Simulation summary

Formula	Space group	Functional	Remark	Energy relative to the Pmmn ordering [meV atom⁻¹]
InAu2Bi	P-1, no. 2	SOGGA	doubtful: it includes the strain energy of another functional's geometry	-1.071
TeSeO4	Pmm2	rev-vdW-DF2	-	5.052